First-principles data

Calculations on the ligand transfer F* + Htfac → tfac* + HF (tfac = trifluoroacetylacetonate), which hands tfac to a top Hf atom (originally bonded to 5 F and 3 O) on fluorinated monoclinic HfO2(-111), with 18.3 F per nm² (1.31 nm² cell) with rev-vdW-DF2//r²SCAN+rVV10 (remark: not checked against measurements; includes a rearrangement after desorption; the starting site has a lower form; the surface is metastable, as it has a lower form) yield an E_des of the gaseous product of -0.84 eV.